Simulation summary

Task: estimate the HSE06 result for Cl on C's site in C [Fd-3m] (charge 0, spin 3/2, about C2v symmetry, nucleus: C with 3 C at 1.48 to 1.49 Å and 1 Cl at 2.05 Å, with the most spin, mean of 2 alike) (remark: the ground state is unsure).
Answer: smallest-magnitude principal component of the carbon-13 HFC tensor 27.7 MHz, ¹³C hyperfine principal value A2 (intermediate in magnitude) 28.2 MHz, ¹³C hyperfine principal value Azz (largest in magnitude) 99.8 MHz and core-polarization contribution to the ¹³C isotropic hyperfine coupling constant -28.6 MHz

Task: estimate the HSE06 result for C_i-Al_Si in 4H-silicon carbide (4H polytype, charge 0, spin 1/2, on the quasi-cubic site of Si, about Cs symmetry, nucleus: C with 4 Si at 1.88 to 1.91 Å, 2.72 Å from the atom with the most spin, mean of 2 alike).
Answer: smallest-magnitude principal component of the carbon-13 HFC tensor 39.8 MHz, ¹³C hyperfine principal value A2 (intermediate in magnitude) 40.1 MHz, ¹³C hyperfine principal value Azz (largest in magnitude) 52.0 MHz and core-polarization contribution to the ¹³C isotropic hyperfine coupling constant -3.34 MHz